Computed values

Sr2Pd3Au3Ga2 (C2/m)
functional: SCAN
reflectance at 589 nm: 63.11 %
589 nm refractive index: 1.984
193 nm refractive index: 1.188
k (193 nm): 1.255

AgScSn (P-6m2, no. 187)
functional: PBEsol
reflectance at 589 nm: 51.88 %
589 nm refractive index: 3.490
k (589 nm): 2.975
193 nm refractive index: 0.973
k (193 nm): 2.175

Al4HfTa (F-43m, no. 216)
functional: LDA
reflectance at 589 nm: 54.23 %
589 nm refractive index: 4.031
k (589 nm): 3.150
193 nm refractive index: 1.341
k (193 nm): 2.755

VS (Pnma)
functional: AM05
reflectance at 589 nm: 54.70 %
589 nm refractive index: 3.278
k (589 nm): 3.263
193 nm refractive index: 2.343
k (193 nm): 2.213